Calculated properties

Formula, Theory, Remark, Energy of the substitutional Zr above the most stable state of Zr there [eV], Energy of the pair of substitutional Zr and a vacancy on Rh sites above the most stable state of Zr there [eV]
Zr lattice diffusion in face-centred cubic Rh, PBEsol, the same calculation in r2SCAN missed its lab check, 0.00, 1.87